Crystal, Space group, Case, Functional, Result
wurtzite ZnTe, P63mc, +1% uniaxial strain along [11-20], PET-OMAD-S+D3(BJ) (machine-learned potential), "energy relative to the unstrained cell 0.493 meV/atom; uniaxial stress, positive in tension 0.600 GPa"
Li3AcSb2, P-3m1, -, MS0, hole mass (harmonic mean over directions) 0.302 m_e
Ge4SiC, P3m1, "-3% biaxial strain in the (0001) plane, other dimensions held", GGA-PBEsol, "density of states within about 0.2 eV of the Fermi level 0.232 states/eV per atom; energy relative to the unstrained cell 21.51 meV/atom; mean in-plane stress, positive in tension -6.065 GPa"
Pt2Tl3, P-3m1, -, AM05, bulk modulus 97 GPa